Simulation summary

According to BEEF-vdW, Cs3TlV2O6F2 (P-3m1) has a formation energy of -2.40 eV per atom. At the Quantum ESPRESSO (PBE) level, a 3C-SiC voltage-blocking layer 10 µm thick with a dopant concentration of 7·10¹⁵ cm⁻³ (remark: an upper limit) shows a log10 of the tunnelling current at breakdown of -20 A/cm². According to VASP (PBEsol), GaAs–GaP mixed crystal with 40% GaP and Be impurities at a density of 10^19.05 cm⁻³ (growth conditions: 850 °C, anion share 0.7) (remark: in holes, at the solubility limit) has a log10 of the doping limit per cm³ of 20.57. According to DFT-HSE06, YCuSe2 (P21/c) has a calculated band gap of 1.78 eV. At the HSE (33% exact exchange) defect energies in mass action level, a solid solution of 25 mol% AlAs in GaAs, Be-doped at a level of 10^18.6 cm⁻³, grown under hydrogen (10^−1 bar, 850 °C, anion share 0.65) and thermally annealed at 400 °C shows a log10 of the holes per cm³ of 18.59 and a supersaturation of -0.528 eV. According to r²SCAN+U+rVV10, Mo2O5Cl2 (P-1) has a density of 3.76 g/cm³ and an energy above competing phases of 38 meV/atom. At the DFT code (PBEsol) level, MoS2: monolayer MoS2 with 1 Cl, 1 N and 1 H added, and 1 S removed, structure bcc11a shows an energy from the start of -1.75 eV. At the DFT-PBE level, La2Bi (I4/mmm) shows a volume of 34.5 Å³ per atom. At the DFT-r2SCAN level, CaCoAlO4 (P21/m) shows a formation energy of -2.63 eV per atom. According to DFT-r2SCAN, ScNiP (P-6m2) has a formation energy of -1.26 eV per atom. According to DFT-PBE, KScS2 (R-3m) has a density of 2.64 g/cm³ and a cohesive energy of 4.55 eV/atom. At the DFT-r2SCAN level, the (112) facet of AcZnSi (I41md) shows a surface energy of 0.93 J/m². At the DFT-r2SCAN level, GaN: GaN with 3 F added and 1 Ga removed, in charge state +1, structure 3cb52f shows an energy from the start of 0.21 eV. At the vdW-DF3-opt2 level, TlBiCl6 (C2/m) shows a volume of 28.3 Å³ per atom. At the DFT-r2SCAN level, Cs3PtH5 (P4/mbm) shows a volume of 23.0 Å³ per atom. According to DFT-r2SCAN, Sr3Ca3(BO3)4 (R32) has a volume of 12.6 Å³ per atom. According to DFT-PBE, CaScSn (I4/mmm) has a magnetic moment of 0.00 μB per atom. According to DFT-PBE, rock-salt TiC has a density of 4.89 g/cm³, a cohesive energy of 7.40 eV/atom and a states at Fermi level of 0.14 per eV per atom. In the lab, TiC (Fm-3m) shows a density of 4.93 g/cm³ (cubic, 293 K) and a cohesive energy of 7.15 eV per atom (NaCl type). According to DFT-r2SCAN, LaRhSb (Pnma) has a calculated band gap of 0.00 eV. In the lab, it shows a band gap of 0 eV (a metal, no gap). At the DFT-HSE06 level, PtIrCl8 (C2/m) shows a calculated least direct gap of 1.99 eV. According to DFT-PBE, the (110) surface of PtBe (Pm-3m) has a surface energy of 1.62 J/m². At the DFT code (LDA) level, Ge in Si(001) at +4% strain under Sb at Δμ = −0.03 eV shows a surface energy of 0.445 J/m², a mean surface stress of 0.444 N/m, a distance to a phase boundary of 0.87 eV and a segregation energy of -0.0581 eV. At the DFT-r2SCAN level, the (121) surface of Ca2PrMg4Ge4 (Immm) shows a surface energy of 0.73 J/m². According to DFT-r2SCAN, a He interstitial defect (He_i) in TiNb4Sn2Si (I4/mcm) has a binding energy of one added He atom of -2.83 eV, a volume that one added He atom takes up of 6.1 Å³ and a change of the cell's net moment with one He atom added of 0.00 μB.